Simulation summary

A surface Si atom (bonded to Co, and to 2 Cl and P of the adsorbate; 1.1 Å above the adsorbate-free surface's top heavy atom) beside reacted PCl3 (split into P (on Co and Si), 2 × Cl (on Si) and Cl (on Co and Si)) on bare CoSi2(111), ending in a Si-Co-Si trilayer (coverage 0.91 per nm²) was studied in r²SCAN+rVV10 (remark: other products may be lower), where its d(Si–Co) equals 2.21 Å, its shortest surface–adsorbate Si–Cl distance equals 2.06 Å, its longest Si–Cl(ads) bond length equals 2.15 Å and its distance from surface Si to the bonded P atom of the adsorbate equals 2.37 Å.